According to PBE, LaNb$_2$O$_8$Y (space group C2) (remark: doubtful: it includes the strain energy of another functional's geometry) has a ΔH$_{mix}$ relative to LaNbO$_4$ (C2/c) and YNbO$_4$ (C2/c) of 11.34 meV per atom.